According to DFT-r2SCAN, YBS₃ (C2/m, no. 12) ((001) plane strained biaxially by +0.75%) (remark: without LO-TO splitting) has a highest optical phonon frequency at Γ of 673 cm^-1.

At the DFT-HSE06 level, LiSrZnF₆ (P312, no. 149) ((0001) plane strained biaxially by -0.75%) (remark: without LO-TO splitting) shows a highest optical phonon frequency at Γ of 450 cm^-1.

At the DFT-r2SCAN level, In₂O (indium(I) oxide) (P6₃mc, no. 186) (with the lattice vectors of Sc₂O) (remark: without LO-TO splitting) shows a highest optical phonon frequency at Γ of 242 cm^-1.

At the DFT-PBEsol level, RaMgPH (P3m1, no. 156) ((0001) plane strained biaxially by -0.5%) (remark: without LO-TO splitting) shows a highest optical phonon frequency at Γ of 950 cm^-1.